Calculated properties

Crystal & Case & Functional & Remark & Result \\
\hline
conversion of adsorbed cyclopentadiene to surface-bound cyclopentadienyl and atomic hydrogen on the Al/Ir-terminated (110) face of IrAl & - & rev-vdW-DF2 & - & stretched C-H bond length in the TS geometry (bond breaking) 1.58 angstrom; absolute value of the transition-state imaginary frequency, frozen slab 1267 cm^-1; q$_{ads}$(TS), net Bader charge -0.67 e; ZPE correction to the forward barrier -0.18 eV \\
dissociation of adsorbed CH$_{3}$ into adsorbed CH$_{2}$ and H on Ru(10$\bar{1}$5) & - & rev-vdW-DF2 & - & stretched C-H bond length in the TS geometry (bond breaking) 1.63 angstrom; absolute value of the transition-state imaginary frequency, frozen slab 843 cm^-1; q$_{ads}$(TS), net Bader charge -0.35 e; ZPE correction to the forward barrier -0.12 eV \\
dissociation of adsorbed CHCHCHC into CHCHCC* and H* on Al-terminated Al$_{3}$Ti(110) & - & rev-vdW-DF2 & - & stretched C-H bond length in the TS geometry (bond breaking) 1.52 angstrom; absolute value of the transition-state imaginary frequency, frozen slab 815 cm^-1; q$_{ads}$(TS), net Bader charge -3.37 e; ZPE correction to the forward barrier -0.17 eV \\
transfer of one H atom from adsorbed cyclo[C(CH$_{2}$CH$_{3}$)CH$_{2}$CH$_{2}$CH$_{2}$CH] to the surface, giving cyclo[C(CH$_{2}$CH$_{3}$)CH$_{2}$CH$_{2}$CHCH]*, on the silicon-terminated (111) facet of NiSi$_{2}$ & - & rev-vdW-DF2 & - & stretched C-H bond length in the TS geometry (bond breaking) 1.38 angstrom; absolute value of the transition-state imaginary frequency, frozen slab 763 cm^-1; q$_{ads}$(TS), net Bader charge -0.49 e; ZPE correction to the forward barrier -0.18 eV \\
CH$_{3}$CHNHCH$_{3}$* -> CH$_{3}$CNHCH$_{3}$* + H* on δ-Ni$_{2}$Si(100) with Ni termination, in the b < a < c setting & - & rev-vdW-DF2 & - & stretched C-H bond length in the TS geometry (bond breaking) 1.58 angstrom; absolute value of the transition-state imaginary frequency, frozen slab 811 cm^-1; q$_{ads}$(TS), net Bader charge 0.11 e; ZPE correction to the forward barrier -0.21 eV \\
dissociation of adsorbed CH$_{2}$CHCH into adsorbed CHCHCH and H on Cu(111) & - & rev-vdW-DF2 & - & stretched C-H bond length in the TS geometry (bond breaking) 1.83 angstrom; absolute value of the transition-state imaginary frequency, frozen slab 973 cm^-1; q$_{ads}$(TS), net Bader charge -0.78 e; ZPE correction to the forward barrier -0.16 eV \\
reaction C2H5* → C2H4* + H* on Al-terminated θ-CuAl2(001) precovered with 4.1 C2H5 per nm² & A = 1.46 nm² & rev-vdW-DF2 & the surface itself rearranges & stretched C-H bond length in the TS geometry (bond breaking) 2.00 angstrom; absolute value of the transition-state imaginary frequency, frozen slab 172 cm^-1; q$_{ads}$(TS), net Bader charge -0.77 e; ZPE correction to the forward barrier -0.15 eV \\
reaction Ir(EtCp)(chd)* + O* → Ir(cyclo[C(CHCH3)CHCHCHCH])(chd)* + OH* on Ir(111) & chd: 1,3-cyclohexadiene & rev-vdW-DF2 & - & stretched C-H bond length in the TS geometry (bond breaking) 1.55 angstrom; length of the forming H-O bond in the transition state 1.09 angstrom; absolute value of the transition-state imaginary frequency, frozen slab 473 cm^-1; q$_{ads}$(TS), net Bader charge -0.20 e; ZPE correction to the forward barrier -0.11 eV \\